{"formula": "Mo2GaC MAX phase", "sg": "P63/mmc", "xc": "DFT-r2SCAN", "phonon-limited resistivity at 300 K along the best direction in r2SCAN, with any correction for spin-orbit coupling [μΩ cm]": 24.73}
{"formula": "YZrN2", "sg": "R-3m", "xc": "DFT-r2SCAN", "phonon-limited resistivity at 300 K along the best direction in r2SCAN, with any correction for spin-orbit coupling [μΩ cm]": 12.81}
{"formula": "Li7Mg2", "sg": "P-3m1", "case": "spin-orbit: if heavy", "xc": "DFT-r2SCAN", "phonon-limited resistivity at 300 K along the best direction in r2SCAN, with any correction for spin-orbit coupling [μΩ cm]": 13.10, "ratio of the highest to the lowest resistivity by direction in r2SCAN, with any correction for spin-orbit coupling": 1.09, "phonon-limited resistivity at 77 K by Ziman's formula in r2SCAN, with any correction for spin-orbit coupling [μΩ cm]": 2.06, "rise of the phonon-limited resistivity with temperature at 300 K in r2SCAN, with any correction for spin-orbit coupling [% per K]": 0.370, "Drude lifetime of the electrons at 300 K in r2SCAN, with any correction for spin-orbit coupling [fs]": 9.2, "plasma energy in r2SCAN, with any correction for spin-orbit coupling [eV]": 6.29}
{"formula": "MoMgSc", "sg": "No. 129", "xc": "DFT-r2SCAN", "phonon-limited resistivity at 300 K along the best direction in r2SCAN, with any correction for spin-orbit coupling [μΩ cm]": 16.99}
{"formula": "Ti₄C₃O", "sg": "No. 166", "xc": "DFT-r2SCAN", "phonon-limited resistivity at 300 K along the best direction in r2SCAN, with any correction for spin-orbit coupling [μΩ cm]": 30.34}
{"formula": "TiNb2C3", "sg": "C2/m", "xc": "DFT-r2SCAN", "phonon-limited resistivity at 300 K along the best direction in r2SCAN, with any correction for spin-orbit coupling [μΩ cm]": 20.32}
{"formula": "ZnTi₂N", "sg": "No. 194", "case": "spin-orbit: if heavy", "xc": "DFT-r2SCAN", "phonon-limited resistivity at 300 K along the best direction in r2SCAN, with any correction for spin-orbit coupling [μΩ cm]": 28.46, "ratio of the highest to the lowest resistivity by direction in r2SCAN, with any correction for spin-orbit coupling": 2.20, "phonon-limited resistivity at 77 K by Ziman's formula [μΩ cm]": 5.41, "rise of the phonon-limited resistivity with temperature at 300 K in r2SCAN, with any correction for spin-orbit coupling [% per K]": 0.384, "Drude lifetime of the electrons at 300 K in r2SCAN, with any correction for spin-orbit coupling [fs]": 10.6, "plasma energy in r2SCAN, with any correction for spin-orbit coupling [eV]": 3.65}
{"formula": "Ni₂ZrYP₂", "sg": "No. 194", "xc": "DFT-r2SCAN", "phonon-limited resistivity at 300 K along the best direction in r2SCAN, with any correction for spin-orbit coupling [μΩ cm]": 28.82}
{"formula": "AlRh₄Sc₃", "sg": "No. 166", "xc": "DFT-r2SCAN", "phonon-limited resistivity at 300 K along the best direction in r2SCAN, with any correction for spin-orbit coupling [μΩ cm]": 10.85}
{"formula": "Li8Mg", "sg": "R-3", "case": "spin-orbit: if heavy", "xc": "DFT-r2SCAN", "phonon-limited resistivity at 300 K along the best direction in r2SCAN, with any correction for spin-orbit coupling [μΩ cm]": 16.27, "ratio of the highest to the lowest resistivity by direction in r2SCAN, with any correction for spin-orbit coupling": 1.02, "phonon-limited resistivity at 77 K by Ziman's formula in r2SCAN, with any correction for spin-orbit coupling [μΩ cm]": 2.73, "rise of the phonon-limited resistivity with temperature at 300 K in r2SCAN, with any correction for spin-orbit coupling [% per K]": 0.364, "Drude lifetime of the electrons at 300 K [fs]": 8.18, "plasma energy in r2SCAN [eV]": 6.03}
{"formula": "Al₃Zr₃C", "sg": "No. 227", "xc": "DFT-r2SCAN", "phonon-limited resistivity at 300 K along the best direction in r2SCAN, with any correction for spin-orbit coupling [μΩ cm]": 161.40}
{"formula": "Y₃GeS₂", "sg": "No. 164", "xc": "DFT-r2SCAN", "phonon-limited resistivity at 300 K along the best direction in r2SCAN, with any correction for spin-orbit coupling [μΩ cm]": 37.00}
{"formula": "Nb₂Ba₃O₇", "sg": "No. 139", "xc": "DFT-r2SCAN", "phonon-limited resistivity at 300 K along the best direction in r2SCAN, with any correction for spin-orbit coupling [μΩ cm]": 14.00}
{"formula": "Sc₆Se₅", "sg": "No. 12", "xc": "DFT-r2SCAN", "phonon-limited resistivity at 300 K along the best direction in r2SCAN, with any correction for spin-orbit coupling [μΩ cm]": 106.05, "product of density and phonon-limited resistivity at 300 K [μΩ cm g/cm³]": 534.5}
{"formula": "Al₄Cu₂Li₃", "sg": "No. 164", "xc": "DFT-r2SCAN", "phonon-limited resistivity at 300 K along the best direction in r2SCAN, with any correction for spin-orbit coupling [μΩ cm]": 5.67}
{"formula": "Ti2C", "sg": "Fd-3m", "xc": "DFT-r2SCAN", "phonon-limited resistivity at 300 K along the best direction in r2SCAN, with any correction for spin-orbit coupling [μΩ cm]": 27.22}
{"formula": "Mo2BeB", "sg": "Amm2", "xc": "DFT-r2SCAN", "phonon-limited resistivity at 300 K along the best direction in r2SCAN, with any correction for spin-orbit coupling [μΩ cm]": 12.32}
{"formula": "SrNi3Ge2", "sg": "P63/mmc", "xc": "DFT-r2SCAN", "phonon-limited resistivity at 300 K along the best direction in r2SCAN, with any correction for spin-orbit coupling [μΩ cm]": 8.58}
{"formula": "Y₃AsSe₂", "sg": "No. 12", "case": "spin-orbit: if heavy", "xc": "DFT-r2SCAN", "phonon-limited resistivity at 300 K along the best direction in r2SCAN, with any correction for spin-orbit coupling [μΩ cm]": 21.95, "ratio of the highest to the lowest resistivity by direction in r2SCAN, with any correction for spin-orbit coupling": 1.20, "phonon-limited resistivity at 77 K by Ziman's formula in r2SCAN, with any correction for spin-orbit coupling [μΩ cm]": 3.98, "rise of the phonon-limited resistivity with temperature at 300 K in r2SCAN, with any correction for spin-orbit coupling [% per K]": 0.356, "Drude lifetime of the electrons at 300 K in r2SCAN, with any correction for spin-orbit coupling [fs]": 9.5, "plasma energy in r2SCAN, with any correction for spin-orbit coupling [eV]": 4.66}
{"formula": "Zr₂N", "sg": "No. 162", "case": "spin-orbit: if heavy", "xc": "DFT-r2SCAN", "phonon-limited resistivity at 300 K along the best direction in r2SCAN, with any correction for spin-orbit coupling [μΩ cm]": 92.22, "ratio of the highest to the lowest resistivity by direction in r2SCAN, with any correction for spin-orbit coupling": 1.54, "phonon-limited resistivity at 77 K by Ziman's formula [μΩ cm]": 14.83, "rise of the phonon-limited resistivity with temperature at 300 K in r2SCAN, with any correction for spin-orbit coupling [% per K]": 0.394, "Drude lifetime of the electrons at 300 K in r2SCAN, with any correction for spin-orbit coupling [fs]": 6.3, "plasma energy in r2SCAN, with any correction for spin-orbit coupling [eV]": 2.54}
{"formula": "CdZr", "sg": "No. 129", "xc": "DFT-r2SCAN", "phonon-limited resistivity at 300 K along the best direction in r2SCAN, with any correction for spin-orbit coupling [μΩ cm]": 25.30}
{"formula": "Cu₄LaCa", "sg": "No. 44", "case": "spin-orbit: if heavy", "xc": "DFT-r2SCAN", "phonon-limited resistivity at 300 K along the best direction in r2SCAN, with any correction for spin-orbit coupling [μΩ cm]": 23.74, "ratio of the highest to the lowest resistivity by direction in r2SCAN, with any correction for spin-orbit coupling": 1.98, "phonon-limited resistivity at 77 K by Ziman's formula in r2SCAN, with any correction for spin-orbit coupling [μΩ cm]": 6.78, "rise of the phonon-limited resistivity with temperature at 300 K in r2SCAN, with any correction for spin-orbit coupling [% per K]": 0.346, "Drude lifetime of the electrons at 300 K in r2SCAN, with any correction for spin-orbit coupling [fs]": 9.3, "plasma energy in r2SCAN, with any correction for spin-orbit coupling [eV]": 3.96}
{"formula": "Sc3PdCu8", "sg": "P3m1", "xc": "DFT-r2SCAN", "phonon-limited resistivity at 300 K along the best direction in r2SCAN, with any correction for spin-orbit coupling [μΩ cm]": 35.25}
{"formula": "ZrNb2C3", "sg": "P-3m1", "case": "spin-orbit: if heavy", "xc": "DFT-r2SCAN", "phonon-limited resistivity at 300 K along the best direction in r2SCAN, with any correction for spin-orbit coupling [μΩ cm]": 28.19, "ratio of the highest to the lowest resistivity by direction in r2SCAN, with any correction for spin-orbit coupling": 1.04, "phonon-limited resistivity at 77 K by Ziman's formula [μΩ cm]": 3.09, "rise of the phonon-limited resistivity with temperature at 300 K in r2SCAN, with any correction for spin-orbit coupling [% per K]": 0.426, "Drude lifetime of the electrons at 300 K in r2SCAN, with any correction for spin-orbit coupling [fs]": 5.9, "plasma energy in r2SCAN, with any correction for spin-orbit coupling [eV]": 5.41}
{"formula": "Rh₆LaGe₄", "sg": "No. 187", "xc": "DFT-r2SCAN", "phonon-limited resistivity at 300 K along the best direction in r2SCAN, with any correction for spin-orbit coupling [μΩ cm]": 22.96}
{"formula": "B2 BePd", "sg": "No. 221", "xc": "DFT-r2SCAN", "phonon-limited resistivity at 300 K along the best direction in r2SCAN, with any correction for spin-orbit coupling [μΩ cm]": 10.09}
{"formula": "Al₃CuY₃Si₂", "sg": "No. 189", "xc": "DFT-r2SCAN", "phonon-limited resistivity at 300 K along the best direction in r2SCAN, with any correction for spin-orbit coupling [μΩ cm]": 31.46}
{"formula": "Be₂Pd", "sg": "No. 70", "xc": "DFT-r2SCAN", "phonon-limited resistivity at 300 K along the best direction in r2SCAN, with any correction for spin-orbit coupling [μΩ cm]": 8.82}
{"formula": "GaCu₂Ba", "sg": "No. 166", "xc": "DFT-r2SCAN", "phonon-limited resistivity at 300 K along the best direction in r2SCAN, with any correction for spin-orbit coupling [μΩ cm]": 15.57}
{"formula": "Ti₈C₄N", "sg": "No. 166", "xc": "DFT-r2SCAN", "phonon-limited resistivity at 300 K along the best direction in r2SCAN, with any correction for spin-orbit coupling [μΩ cm]": 32.24}
{"formula": "ZrSc₃N₄", "sg": "No. 65", "xc": "DFT-r2SCAN", "phonon-limited resistivity at 300 K along the best direction in r2SCAN, with any correction for spin-orbit coupling [μΩ cm]": 11.14}
{"formula": "Ti₂GeN", "sg": "No. 194", "xc": "DFT-r2SCAN", "phonon-limited resistivity at 300 K along the best direction in r2SCAN, with any correction for spin-orbit coupling [μΩ cm]": 15.19}